[rev-vdW-DF2//r2SCAN+rVV10] GaF3(01-12) carrying one additional GaF3 formula unit, reaction Ga(HCOO)2* + F* + HCOOH(g) → Ga(HCOO)3* + HF(g) at the added Ga atom (originally bonded to 6 F), 2.01 nm² supercell (remark: not checked against measurements; a state is an ion pair, not a neutral adsorbed molecule; a state may be metastable): reaction energy of the ligand's uptake = -0.05 eV
[rev-vdW-DF2//r2SCAN+rVV10] fluorinated monoclinic ZrO2(-111) surface at a F coverage of 18.0 nm⁻², reaction Zr* + F* + CH3SH(g) → Zr(SCH3)* + HF(g) at a top Zr atom (originally bonded to 6 F; already out on the surface, 6.4 Å from its lattice site), on a reconstructed surface, cell area 1.33 nm² (remark: not checked against measurements; the surface has many rebuilt forms, and lower ones may exist; the surface is metastable, as it has a lower form): reaction energy of the ligand's uptake = 0.87 eV